Cs2PdHgI5Cl [No. 42] by PW91 (remark: doubtful: the cell and its end members may not have kept one structure) → formation energy referenced to the I4/mmm phases of Cs2PdHgCl6 and Cs2PdHgI6 4.460 meV/atom